amorphous In-Ga mixed oxide with a molar In-to-Ga ratio of 1:1, In atom (bonded to 5 O; to 6 O without the defect; 3.99 Å from the defect) at an O vacancy holding one H (charge -1; as H on metal; the missing O was bonded to 1 In and 2 Ga; nearest metals Ga at 1.7 Å, In at 2.0 Å, Ga at 3.0 Å, Ga at 3.5 Å and Ga at 3.5 Å) | HSE06 on r2SCAN geometries (remark: such values missed their lab check, which had only other elements; a learned potential made the glass; it may ionize in a larger cell; metals trap two of the electrons, and in HSE06 such forms are almost never as stable as charge +1; includes a lasting rearrangement of the glass) | quadrupole coupling C_Q of ¹¹⁵In 303 MHz
equilibrium [Cd(C2H4NO2)(H2O)4]⁺ + H2O ⇌ [Cd(C2H4NO2)(OH)(H2O)4] + H⁺ in aqueous solution, ligand, in any protonation state: glycinate | ωB97M-V/SMD//B3LYP-D4 with no outer waters and a literature proton hydration energy (remark: this method missed its lab check; the method's mean absolute error on like measurements is 4.1 log units) | pKa at 25 °C 14.8 | standard Gibbs energy of reaction at 25 °C 84.2 kJ/mol
amorphous In-Ga-Zn-O (In:Ga:Zn = 3:1:2), In atom (bonded to 6 O; 3.59 Å from the defect) at interstitial H (charge -1; as H on metal; nearest metals In at 1.8 Å, Zn at 2.0 Å, Ga at 2.7 Å, In at 2.8 Å and Zn at 2.9 Å) | LAK on r2SCAN geometries (remark: such values missed their lab check, which had only other elements; a learned potential made the glass; usually not the lowest form at this charge; includes a lasting rearrangement of the glass) | quadrupole coupling C_Q of ¹¹⁵In 156 MHz
luzonite-type Ga0.75Al0.25As, Sr-for-Ga substitution, an ordered alloy | HSE06 (remark: a lower state may be missing; not checked against measurements) | transition level above valence band (0/-1) 0.45 eV | transition level below conduction band (0/-1) 1.23 eV